Simulation summary

[r2SCAN molecular dynamics] β-Si3N4(10-10) surface, modified from bare by replacing 2 N with 3 O (3.0 nm⁻²), recoil ejection of SiO3 from the surface, Si at z_top − 1.04 Å (z_top = highest atom), SiO3 kicked as one unit along the outward normal with its shared ligands, bonded to the surface via 1 Si-N and 3 O-Si, A = 1.32 nm², T = 0 K, 27.13 eV recoil, single trajectory: maximum magnitude of the restoring force acting on the outgoing SiO3 = 12.0 eV/Å, Δz(SiO3) at peak force = 0.700 Å, emission angle θ with respect to the surface normal as the SiO3 comes clear = 35 degrees, in-plane COM kinetic energy of the outgoing SiO3 as it escapes the surface = 1.87 eV, KE_rot + KE_vib of SiO3 as it clears the surface = 3.05 eV, total kinetic energy of the slab atoms at the moment the SiO3 comes clear = 2.27 eV